{"formula": "Na4H2O", "sg": "Pbam, #55", "xc": "r2SCAN", "distance to the next valence band [eV]": 0.00}